DFT results

According to r2SCAN, Y₃HgN (space group Pm3̄m, #221) has an atomic volume of 22.0 Å³/atom.

According to r2SCAN, MnCo₂CuC (space group P4/mmm, #123) has a magnetic moment of 1.41 μB per atom.

At the r2SCAN+U level, Sr₂Mn(PO₄)(P₂O₇) (space group P2₁/c, #14) shows a volume expansion upon Li insertion of 6.5 %, an average lithium insertion voltage of 3.07 V, an average binding energy E_b of Li in the voids of the host lattice of 3.07 eV per atom, a moles of Li atoms taken up per mole of host formula units of 1 and an E_hull of the Li-filled phase (that phase excluded from the hull) of 28 meV per atom.

According to r2SCAN, DyAl₂Ge₂ (space group P3̄m1, #164) has a ΔE_f of -0.49 eV per atom.

According to r2SCAN, K4CdP2 (space group R-3m) has a magnetic moment of 0.00 μB per atom.

According to r2SCAN, YPt₂Al (space group Fm3̄m, #225) has a magnetic moment of 0.00 μB per atom.

At the r2SCAN+rVV10 level, Sr₂CuO₂F₂ (space group I4/mmm, #139) shows a maximum atomic magnetic moment μ_max of 0.47 Bohr magnetons, a saturation magnetic polarisation J_s of 0.00 T and an E(lowest non-FM order) − E(FM) of -33 meV per magnetic atom.

At the PBEsol+DMFT at 600 K level, Sr₂CrRuO₆ (space group R3̄, #148) (double counting: following, kelvin: 600) shows a share of the density of states projected onto magnetic ions at the poorer gap edge in dynamical mean-field theory (0 if there is no gap or a wide band sets it) of 46 %.

At the PBE level, NaBiTe₂ (space group R3̄m, #166) shows an atomic volume of 33.7 Å³/atom.

At the r2SCAN level, Cs₂AgScI₆ (space group Fm3̄m, #225) shows a magnetic moment of 0.00 μB per atom.

At the PBE level, La₄Pd₃As₄ (space group Imm2, #44) shows a density ρ of 7.34 g/cm^3, an E_hull (compound itself excluded from the hull) of 36 meV per atom, a crystal binding energy relative to isolated atoms of 4.91 eV per atom and an electronic density of states at the Fermi level N(E_F) of 0.06 per eV per atom.

According to r2SCAN, V₂CN (space group R3m, #160) has a ΔE_f of -0.88 eV per atom.

At the the learned potential PET-OMATPES level, LiGdN2H2 (space group R-3m) shows an energy of the lowest competing structure found relative to the crystal (both relaxed with a machine-learned potential only) of -10 meV per atom.

At the r2SCAN+U+rVV10 level, TiIBr2 (space group C2/m) shows a maximum atomic magnetic moment μ_max of 0.89 Bohr magnetons, a saturation magnetic polarisation J_s of 0.00 T and an E(lowest non-FM order) − E(FM) of -1 meV per magnetic atom.

At the r2SCAN level, Hg₂CoPt₃Se₆ (space group P3̄m1, #164) (remark: the magnetic order is undecided) shows a maximum atomic magnetic moment μ_max of 0.21 Bohr magnetons, a saturation magnetic polarisation J_s of 0.01 T, a magnitude of the spin polarization at the Fermi level of 14 % and an E(lowest non-FM order) − E(FM) of 1 meV per magnetic atom.

According to r2SCANh, Fr₂TiSi₃O₉ (space group P6₃/m, #176) has a calculated smallest valence-to-conduction band separation at the same k-point of 4.50 eV, a calculated band gap including spin-orbit coupling of 4.49 eV, a density ρ of 5.40 g/cm^3 and an E_hull (compound itself excluded from the hull) of -22 meV per atom.

According to r2SCAN, Re₂MnB₂ (space group P4/mbm, #127) (no spin) has a density ρ of 14.92 g/cm^3, a crystal binding energy relative to isolated atoms of 6.25 eV per atom and an electronic density of states at the Fermi level N(E_F) of 0.751 per eV per atom.

According to r2SCAN, Ni₃B (trinickel boride) (space group Pnma, #62) has a density ρ of 8.48 g/cm^3, an E_hull (compound itself excluded from the hull) of -13 meV per atom, a crystal binding energy relative to isolated atoms of 5.28 eV per atom and an electronic density of states at the Fermi level N(E_F) of 0.65 per eV per atom. In experiments on it, the density is 8.19 g/cm³ (X-ray).

At the r2SCAN level, BaLa₂Mn₄Si₄ (space group I4/mmm, #139) shows a maximum atomic magnetic moment μ_max of 3.63 Bohr magnetons, a saturation magnetic polarisation J_s of 0.00 T, a magnitude of the spin polarization at the Fermi level of 0.0 % and an E(lowest non-FM order) − E(FM) of -108 meV per magnetic atom.

According to r2SCAN, Ti₂VC₂ (space group C2/c, #15) has a density ρ of 4.94 g/cm^3, an E_hull (compound itself excluded from the hull) of 89 meV per atom, a crystal binding energy relative to isolated atoms of 6.60 eV per atom and an electronic density of states at the Fermi level N(E_F) of 0.43 per eV per atom.

At the PBE level, Pu₂Pt₃Ga (space group R3̄m, #166) shows a density ρ of 16.60 g/cm^3, an E_hull (compound itself excluded from the hull) of -9 meV per atom, a crystal binding energy relative to isolated atoms of 5.16 eV per atom and an electronic density of states at the Fermi level N(E_F) of 2.46 per eV per atom.

According to r2SCAN, CaCrO4 (space group I41/a) has a magnetic moment of 0.00 μB per atom.

According to r2SCAN+rVV10, CaCo₂O₄ (space group Pm, #6) has a ΔE_f of -1.90 eV per atom.

At the r2SCAN+U+rVV10 level, FeOBr (iron(III) oxybromide) (space group Pmmn, #59) shows a magnetic moment of 0.00 μB per atom.